orthorhombic TaCu2 (No. 63); r2SCAN meta-GGA; computed band gap: 0.00 eV
SnPtS4 (Imma), on the lattice of SnPtSe4; HSE06 hybrid DFT; computed band gap: 1.80 eV
monoclinic chloroaniline (No. 11); r2SCAN+D3(BJ); computed band gap: 4.05 eV
In2Au4BiSb (Amm2), +1.6% uniaxial strain along [010]; DFT (PBEsol); computed band gap: 0.00 eV
triclinic C2H6N10O2 (No. 2), at 3 GPa; GW (G₀W₀@HSE06); computed band gap: 5.91 eV
monoclinic Pd3Mn7 (No. 12), on the lattice of Pd3Ni7; HSE06 hybrid DFT; computed band gap: 0.00 eV
monoclinic AgCd2GaSe4 (No. 8), +2% biaxial strain in the (010) plane; r2SCANh; computed band gap: 0.54 eV [measured: unstrained AgCd2GaSe4 (phase not stated): band gap = 1.74 eV (77 K, approximate value)]
rhombohedral common salt (No. 160), +3% biaxial strain in the (11-20) plane; mBJ; computed band gap: 8.93 eV [measured: unstrained NaCl (NaCl structure, Fm-3m): band gap = 8.6 eV]
triclinic C30H32N2O2 (No. 2), at 3 GPa; DFT-LDA; computed band gap: 0.60 eV
hexagonal Fe6BGe2 (No. 189); HSE06 hybrid DFT; computed band gap: 0.00 eV
trigonal ZrTi2Pt3Si3 (No. 156), +2% biaxial strain in the (0001) plane; HSE06 hybrid DFT; computed band gap: 1.60 eV
hexagonal Ge2Bi2Te5 (No. 164), -1.6% biaxial strain in the (0001) plane; r2SCAN+rVV10; computed band gap: 0.69 eV